Calculated properties

optB88-vdW run on K₂AuCl₄ (#123) (remark: doubtful: it includes the strain energy of another functional's geometry) finished: formation energy = -1.46 eV/atom
rMS-RPBEl run on Cd₃ZnS₃Te (#6) finished: formation energy = -0.54 eV/atom
r2SCAN run on Fe2P-type Pt₂Ge finished: formation energy = -0.36 eV/atom
vdW-DF-C09 run on Mg2NiZn (Fm-3m) finished: formation energy = -0.08 eV/atom
HSE06 run on ordered ZrGe₀.₂₅Sn₀.₇₅ (#215) finished: formation energy = 0.50 eV/atom
PBEsol run on SrHfNiAs2 (I-4m2) finished: formation energy = -0.88 eV/atom
HSE06 run on SrCa₃Pb₂Sn₂O₁₂ (#1) finished: formation energy = -2.00 eV/atom
PET-OMat-S (machine-learned potential) run on Cd8SeTe7 (P-4m2) finished: formation energy = -0.48 eV/atom
PBEsol run on HgPt₃Al₈ (#221) finished: formation energy = -0.66 eV/atom
HSE06 run on PdNiGa (#129) finished: formation energy = -0.55 eV/atom
PBEsol run on ordered Zn₀.₂₅Hg₀.₇₅Se (#38) finished: formation energy = -0.27 eV/atom
r2SCAN+SOC run on SrPbC₄N₄S₄ (#5) finished: formation energy = -0.28 eV/atom